Simulation summary

At the r²SCAN+rVV10 level, a surface Ni atom (bonded to 6 Al and 4 Ni, and to Ga of the adsorbate; 0.2 Å below the adsorbate-free surface's top heavy atom; one of 2 alike) beside reacted GaEt3 (split into C4H10Ga (on Al and Ni) and C2H5 (on Al and Ni)) on clean NiAl(110) (adsorption density 1.08 nm⁻²) (remark: other products may be lower) shows a shortest bond length Ni-Al of 2.39 Å, a longest bond length Ni-Al of 2.50 Å, a shortest bond length Ni-Ni of 2.75 Å, a longest bond length Ni-Ni of 2.93 Å and a bond length Ni-Ga (to the adsorbate) of 2.51 Å.